compound; space group; system; theory; remark; result
(100) bismuth vanadium tetraoxide surface; #5; 12.6 Å film; BLYP+U; -; ionization potential 7.52 eV
Ba2Pt2In; C2/c; (010) surface, 9.3 Å film; r²SCAN+SOC; doubtful: it includes the strain energy of another functional's geometry; surface energy 0.83 J/m²
Ca₂Ir₄NiP₃; #115; -; r²SCAN; -; "lattice constant a 4.065 Å; lattice constant c 9.640 Å"
WSnS4; C2/m; sheet, 1 layer; r²SCAN+D3(BJ); -; energy of formation -0.34 eV per atom
Cr₂ZnC; #166; -; r²SCAN; -; "lattice constant a 2.823 Å; lattice constant c 19.11 Å; density 6.849 g/cm³; mean distance to the nearest neighbour 2.126 Å; shortest distance between two atoms 1.939 Å"
AuGaSe₂; #9; neutral Ga vacancy defect, 32-atom cell, from the pure elements; r²SCAN; doubtful: it includes the strain energy of another functional's geometry; defect formation energy 3.51 eV
SnGe₉Si₆; #160; neutral Si vacancy defect (site 4 of 6), 48-atom cell, from the pure elements; r²SCAN; doubtful: a label or description may not fit the structure that was computed; defect formation energy 1.35 eV
BaLaAgS₃; #63; Se-for-S substitution (5-fold site), 1 in 18; RS-DDH; -; "theoretical widest gap near the Fermi level 3.000 eV; theoretical gap between filled and empty levels 3.000 eV"
RuNi3Si4; R3; -; AM05; -; density of states within about 0.4 eV of the Fermi level 0.304 states/eV per atom
Ta5AlSi2; I4/mcm; neutral Ta vacancy (11-fold site), 32-atom cell; MS-PBEl; -; density of states within about 0.4 eV of the Fermi level 0.408 states/eV per atom
W6Ni7; R-3m; (10-11) surface, 4.0 Å film; PBEsol; -; theoretical band gap 0.00 eV
SrMo₂Si₂C; #123; neutral H interstitial, 24-atom cell, from the pure elements; N12; doubtful: it includes the strain energy of another functional's geometry; defect formation energy 0.30 eV
WMo₃Cu₂Al₁₀; #65; Nb-for-Mo substitution (next to 12 Al), 1 in 6; PBEsol; -; density of states within about 0.4 eV of the Fermi level 0.226 states/eV per atom
(110) Ni₃Fe surface; #123; 5.2 Å film; HSE06; -; theoretical band gap 0.00 eV
CoCrO4; Cmcm; (110) surface, 13.4 Å film; r²SCAN; doubtful: the cell isn't fully relaxed; surface energy 1.62 J/m²
Nb3V2W3; Cmmm; -; r²SCAN+SOC; -; volume 16.0 Å³ per atom
Mg2Pd4AuBi; R-3m; neutral Au vacancy, 32-atom cell; HSE06; -; density of states within about 0.4 eV of the Fermi level 0.310 states/eV per atom
Ca₄Cu; #221; Au-for-Cu substitution, 1 in 8; PET-OMAD-S (machine-learned potential); -; substitution energy -1.52 eV
Sr₃Ir₄Sn₄; #121; neutral Sn antisite on the Sr site, 33-atom cell, from the pure elements; MS-PBEl; doubtful: it includes the strain energy of another functional's geometry; defect formation energy 2.29 eV
Mg₆ZnGa₂; #189; -; LDA; -; volume 18.6 Å³ per atom
(110) ScHfZn₂ surface; #123; 6.9 Å film; optB88-vdW; doubtful: it includes the strain energy of another functional's geometry; surface energy 1.77 J/m²
(100) Ti₂NiAs surface; #11; 9.3 Å film; LDA; -; density of states within about 0.2 eV of the Fermi level 1.002 states/eV per atom
C₂N₂H₅Cl; #36; isolated sheet, 1 layer; rev-vdW-DF2; doubtful; electron affinity 2.53 eV
(101) scheelite lutetium vanadate surface; -; 4.5 Å film; r²SCAN; -; ionization potential 7.40 eV